Simulation summary

| Formula | Symmetry | Case | Functional | Remark | Result |
|---|---|---|---|---|---|
| ordered In<sub>0.5</sub>Ga<sub>0.5</sub>S<sub>0.5</sub>Se<sub>0.5</sub> | C2/m | P substitutional on S (PS), 1 out of 6 | PET-OMat-S+D3(BJ) (machine-learned potential) | - | substitution energy 1.61 eV |
| La4Ag3Cu | P4/mmm | (110) surface, 7.8 Å film | PET-OMAD-S (machine-learned potential) | - | surface formation energy 0.73 J/m^2 |
| RuCo6 | R-3 | (10-11) surface, 4.1 Å film | r2SCAN | - | average distance from each atom to its closest neighbor 2.358 Å; distance between the top and bottom atomic planes of the slab 3.187 Å; shortest interatomic contact 2.319 Å |
| VPdS<sub>2</sub> | P-6m2 | (11-20) facet, film thickness 9.2 Å | TM | - | calculated VBM–CBM gap 0.00 eV |
| Mg<sub>2</sub>HfO<sub>4</sub> | I4<sub>1</sub>/amd | neutral Mg antisite on the Hf site (MgHf), 28 atoms per supercell | LDA | - | total spin magnetic moment of the cell 0.001 μ_B; largest on-site spin moment 0.000 μ_B |
| ordered CaCu<sub>4</sub>Sb<sub>0.5</sub>As<sub>1.5</sub> | Amm2 | - | r2SCAN | - | average distance between As and its 6 nearest neighbours 2.492 Å |
| HgPb<sub>2</sub>Br<sub>4</sub> | C2/m | (110) facet, film thickness 12.7 Å | PBEsol | - | conduction band minimum below the vacuum level 4.04 eV |
| Y<sub>4</sub>CuSn<sub>8</sub> | Pmm2 | Sc substitutional on Y (ScY) (site 3 of 4), 1 out of 8 | r²SCAN+D3(BJ) | doubtful: it includes the strain energy of another functional's geometry | substitution energy 0.59 eV |
| CoNiZnGe | F-43m | (110) facet, film thickness 4.0 Å | HSE06 | - | calculated VBM–CBM gap 0.00 eV |
| HfTi<sub>2</sub>Al<sub>4</sub> | I4/mmm | (101) facet, film thickness 4.1 Å | LDA | - | mean density of states in a window of roughly ±0.2 eV centred on E<sub>F</sub> 1.498 states/eV per atom |
| GeSb<sub>4</sub>STe<sub>6</sub> | P-3m1 | Hg substitutional on Sb (HgSb) (next to 6 Te), 1 out of 16 | HSE06 | doubtful: it includes the strain energy of another functional's geometry | substitution energy 0.43 eV |
| YTi2Pd9 | P4/mmm | Pt substituting for Pd (site 4 of 4), 1 in 18 | optB88-vdW | - | mean density of states in a window of roughly ±0.4 eV centred on E<sub>F</sub> 0.335 states/eV per atom |
| MgHfTi<sub>2</sub>O<sub>7</sub> | C2 | neutral Hf antisite on the Ti site (HfTi), 33-atom supercell, referenced to the pure elements | r2SCAN | - | formation energy E<sub>f</sub> -0.52 eV |
| Mo<sub>2</sub>Ru<sub>2</sub>CN | Pm | neutral N antisite on the Ru site (NRu) (next to 2 C and 1 N), 36 atoms per supercell | r2SCAN | - | mean density of states in a window of roughly ±0.4 eV centred on E<sub>F</sub> 0.588 states/eV per atom |
| HgZnTe2 | I-42d | - | r2SCAN | - | lattice parameter a 6.357 Å; length of lattice vector c 12.58 Å |
| HfSnZnN | Cmcm | - | optB86b-vdW | doubtful: it includes the strain energy of another functional's geometry | ΔH<sub>f</sub> -0.37 eV/atom |
| Ca<sub>2</sub>CoCu<sub>2</sub>O<sub>5</sub> | Cmmm | - | r2SCAN | - | mean density of states in a window of roughly ±0.4 eV centred on E<sub>F</sub> 0.321 states/eV per atom; spin polarization near the Fermi level -34.18 %; largest on-site spin moment 1.976 μ_B |
| Ag<sub>9</sub>BS<sub>6</sub> | P1 | neutral S vacancy (VS) (site 6 of 6), 32 atoms per supercell | LDA | - | calculated width of the largest electronic gap close to E<sub>F</sub> 0.605 eV; calculated electronic gap between occupied and empty levels 0.605 eV |
| Ba4GeBr4 | C2/m | neutral Ba vacancy (next to 5 Br and 1 Ge), 27-atom cell, from the pure elements | r2SCAN | - | formation energy E<sub>f</sub> 2.48 eV |
| YInSe2 | R3m | (11-20) surface, 6.1 Å film | LDA | doubtful: it includes the strain energy of another functional's geometry | surface formation energy 0.69 J/m^2 |
| Nb5Ir7 | Pmm2 | Ta substituting for Nb (site 2 of 3), 10% Ta | TM | - | mean density of states in a window of roughly ±0.4 eV centred on E<sub>F</sub> 0.805 states/eV per atom |
| TiV<sub>3</sub>C<sub>2</sub>Ge<sub>2</sub> | P3m1 | Al substitutional on Ge (Al<sub>Ge</sub>) (6-fold site), 1 out of 8 | r2SCAN | - | mean density of states in a window of roughly ±0.4 eV centred on E<sub>F</sub> 0.579 states/eV per atom |
| CaAgF4 | I4/mcm | - | BEEF-vdW | - | mean density of states in a window of roughly ±0.4 eV centred on E<sub>F</sub> 0.443 states/eV per atom |
| Ba<sub>2</sub>Pt<sub>3</sub>PdZn<sub>4</sub> | P-4m2 | neutral Zn antisite on the Pt site (ZnPt) (4-fold site), 30 atoms per supercell | vdW-DF | - | mean density of states in a window of roughly ±0.4 eV centred on E<sub>F</sub> 0.354 states/eV per atom |